Simulation summary

Crystal & Symmetry & Theory & Density [g/cm³] & Energy above competing phases [meV/atom] & Cohesive energy [eV/atom] \\
\hline
AlCrVS$_4$ & Pmc2$_1$ & r2SCAN meta-GGA & 3.23 & 43 & 4.54 \\